Calculated properties

Within r2SCAN+rVV10, wurtzite GaN co-doped with Zn (6.25% of cation sites) and W (2.08% of cation sites) (zero pressure, one Ga44Zn3WN48 SQS) is found to have an effective coordination number around N of 3.9 and an average bond length of N of 1.946 Å. layered hexagonal phase of Al0.67Sc0.33N with titanium on 12.5% of the cation sites and a compensating cation-vacancy concentration of 4.17% of those sites, constrained to stay flat (zero pressure, one Al24Sc16Ti6N48 SQS) was studied in r2SCAN+rVV10, where its effective coordination number around N equals 4.4 and its average bond length of N equals 2.016 Å. Within r2SCAN+rVV10, nitrogen-doped Hf0.5Zr0.5O2, monoclinic P21/c polymorph, 9.38% anion-site substitution, 4.69% of O sites vacant as compensation (zero pressure, one Hf16Zr16O55N6 SQS) is found to have an effective coordination number around N of 3.7 and an average bond length of N of 2.129 Å. NaCl-type GaN with 25% Mg and 25% Si substitution on the cation sublattice (zero pressure, one Ga24Mg12Si12N48 SQS) was studied in r2SCAN+rVV10, where its effective coordination number around N equals 5.2 and its average bond length of N equals 2.035 Å. wurtzite AlN co-doped with Zn (25% of cation sites) and V (12.5% of cation sites) (zero pressure, one Al30Zn12V6N48 SQS) was studied in r2SCAN+rVV10, where its effective coordination number around N equals 3.8 and its average bond length of N equals 1.898 Å. Ga-doped wurtzite Al0.67Sc0.33N with Ga on 16.7% of cation sites ((0001) layer biaxially strained by +3%, one Al24Sc16Ga8N48 quasirandom cell, no configurational averaging) was studied in r2SCAN+rVV10, where its effective coordination number around N equals 3.8 and its average bond length of N equals 1.979 Å. layered hexagonal AlN co-doped with 16.7 cat% B and 16.7 cat% Y, held flat (zero pressure, one Al32B8Y8N48 SQS) was studied in r2SCAN+rVV10, where its effective coordination number around N equals 2.7 and its average bond length of N equals 1.755 Å. layered hexagonal AlN co-doped with 8.33 cat% Ca and 8.33 cat% Zr, held flat (zero pressure, one Al40Ca4Zr4N48 SQS) was studied in r2SCAN+rVV10, where its effective coordination number around N equals 4.3 and its average bond length of N equals 1.980 Å.